AgCu$_{2}$W (P4/mmm), same cell size and shape as WPd$_{2}$Ag; DFT-r2SCAN; intrinsic resistivity at 300 K: 18.4 uOhm cm
AuGaSe$_{2}$ (I$\bar{4}$2d); PET-OMat-S (machine-learned potential); max. Γ phonon freq. (computed cell): 219.6 cm-1
AsAuSi (R3m), under uniaxial strain of +1.5% in the [11$\bar{2}$0] direction; DD-RSH-CAM; theoretical bandgap: 1.18 eV
Br$_{3}$Fr$_{2}$K (P$\bar{3}$m1); DFT-PBEsol; direction-averaged optical dielectric constant: 2.752; long-wavelength refractive index n$_{∞}$ averaged over polarisation directions: 1.659; signed birefringence (n$_{ε}$ − n$_{ω}$): 0.011
layered antiperovskite Li7O2Br3 (I4/mmm); DFT-HSE06; theoretical bandgap: 5.95 eV
Ba$_{2}$Cl$_{2}$SiSr (Immm); DFT-PBEsol (remark: doubtful: it relaxed to a cell whose proportions differ from the given one's by over 8%); atomic volume: 32.6 Å³ per atom
In3Ga2P2Sb3 (C2), -1.6% biaxial strain in the (010) plane; DFT-r2SCAN; softest optical mode frequency at q = 0 (negative if unstable): 60.88 cm-1
AlNiSc$_{2}$ (P4/mmm); DFT-HSE06; D(E) averaged from about 0.2 eV below to about 0.2 eV above E$_{F}$: 0.420 states/eV per atom; mean Fermi velocity ⟨v$_{F}$⟩: 5.979 10⁵ m/s
Zn3HgW2O8 (P1), -1.2% uniaxial strain along [001]; DFT-r2SCAN; static dielectric constant: 19.5
BaHfSb$_{2}$ (R$\bar{3}$m), same cell size and shape as BaHfAs$_{2}$; DFT (LDA); D(E) averaged from about 0.2 eV below to about 0.2 eV above E$_{F}$: 0.238 states/eV per atom; mean Fermi velocity ⟨v$_{F}$⟩: 6.411 10⁵ m/s
In2Al (C2/m); DFT-r2SCAN; E$_{f}$: 0.15 eV/atom
MoNiTi$_{2}$ (P4/mmm); EAM (force field); atomic volume: 15.5 Å³ per atom
NbPdGa (P-6m2); DFT-PBEsol (remark: without LO-TO splitting); highest phonon wavenumber at q = 0 (without LO–TO splitting): 244 cm-1
F$_{6}$NO$_{2}$Pt (Cmmm), at 1 GPa; DFT (LDA); D(E) averaged from about 0.2 eV below to about 0.2 eV above E$_{F}$: 0.701 states/eV per atom; spin polarization ratio near the Fermi energy: -61.90 %; highest spin magnetic moment among all atomic sites: 0.476 μ_B
Cs2KYCl6 (Fm-3m), on the lattice of Cs2KScCl6; RS-DDH; theoretical bandgap: 8.48 eV
AgCa$_{2}$Zn (P4/mmm); DFT (LDA); D(E) averaged from about 0.2 eV below to about 0.2 eV above E$_{F}$: 0.747 states/eV per atom
Al$_{2}$BGaP$_{4}$ (R3m), ε$_{biax}$ = +2.4% in the (0001) plane; DFT-PBEsol (remark: doubtful); static dielectric constant: 11.9
Au$_{2}$BaTe$_{4}$Ti (I222); PET-MAD-S 1.6 (machine-learned potential) (remark: doubtful: it relaxed to a cell whose proportions differ from the given one's by over 8%); atomic volume: 33.0 Å³ per atom
NTi$_{2}$Zn (R$\bar{3}$m); DFT-HSE06; theoretical bandgap: 0.00 eV
As$_{6}$Ba$_{3}$N$_{8}$O$_{6}$ (P$\bar{3}$); DFT-PBEsol; E$_{f}$: -0.87 eV/atom
CuIr$_{2}$Zn (P4mm), under uniaxial strain of +0.75% in the [100] direction; DFT-HSE06; D(E) averaged from about 0.2 eV below to about 0.2 eV above E$_{F}$: 0.466 states/eV per atom; mean Fermi velocity ⟨v$_{F}$⟩: 4.969 10⁵ m/s; strain energy: 0.740 meV/atom; longitudinal stress in uniaxial tension (+) or compression (−): 2.293 GPa
SrRuIrS6 (P312); PBEsol+DMFT; maximum long-time d-shell magnetic moment in the paramagnetic phase: 0.084 μ_B; max. d-shell μ$_{inst}$: 1.374 μ_B; m*/m$_{band}$: 1.037
GeSi$_{2}$Sn$_{2}$ (R$\bar{3}$m), ε$_{biax}$ = -0.8% in the (0001) plane; DFT-HSE06; atomic volume: 25.8 Å³ per atom
AuCuIn$_{2}$ (Amm2); DFT-PBEsol; D(E) averaged from about 0.2 eV below to about 0.2 eV above E$_{F}$: 0.336 states/eV per atom